Calculated properties

formula & symmetry & system & functional & remark & result \\
\hline
orthorhombic tantalum vanadium carbide Ta$_5$VC$_6$ & Pmmm & - & PBE & - & DOS within ~0.4 eV of E$_F$ 0.400 states/eV per atom \\
hexagonal tantalum indium tin sulfide Ta$_2$InSnS$_4$ & P$\bar{6}$m2 & +1.5% [0001] uniaxial strain, lateral dimensions fixed & LDA & - & DOS within ~0.4 eV of E$_F$ 0.355 states/eV per atom \\
Ti2MoAlC2 & P63mc & at 2.5 GPa & r2SCAN & - & DOS within ~0.4 eV of E$_F$ 0.332 states/eV per atom \\
monoclinic tungsten niobium vanadium oxide WNb$_2$VO$_8$ & Pm & uniaxially strained by -1.5% along [100] & PBEsol & doubtful & DOS within ~0.4 eV of E$_F$ 0.475 states/eV per atom \\
TaMoS3Se & P-3m1 & +2.4% uniaxial strain along [11-20] & optB88-vdW & - & DOS within ~0.4 eV of E$_F$ 0.335 states/eV per atom \\
monoclinic titanium niobium nitride TiNbN$_2$ & P2/m & +1.6% (001) biaxial strain & r2SCAN & - & DOS within ~0.4 eV of E$_F$ 0.438 states/eV per atom; total energy per atom referenced to zero strain 7.694 meV per atom; average in-plane stress (σ$_{xx}$ + σ$_{yy}$)/2 (tensile > 0) 7.684 GPa \\
orthorhombic TaReS$_2$Te$_2$ & Imm2 & +1.5% (010) biaxial strain & PBEsol & - & DOS within ~0.4 eV of E$_F$ 0.488 states/eV per atom; total energy per atom referenced to zero strain 3.345 meV per atom; average in-plane stress (σ$_{xx}$ + σ$_{yy}$)/2 (tensile > 0) 1.553 GPa \\
SnTe2 & Fd-3m & - & PBE & - & DOS within ~0.4 eV of E$_F$ 0.618 states/eV per atom \\
NbWTi2O8 & Pm, no. 6 & - & vdW-DF & - & DOS within ~0.4 eV of E$_F$ 0.472 states/eV per atom \\
monoclinic tin platinum telluride Sn$_3$PtTe$_8$ & C2/m & - & PBE+D3(BJ) & - & DOS within ~0.4 eV of E$_F$ 0.483 states/eV per atom \\
hexagonal Be$_2$Os intermetallic & P6$_3$/mmc & - & SCAN & - & DOS within ~0.4 eV of E$_F$ 0.485 states/eV per atom \\
α-silver(II) fluoride & - & -3% [100] uniaxial strain, lateral dimensions fixed & LDA & - & DOS within ~0.4 eV of E$_F$ 0.618 states/eV per atom \\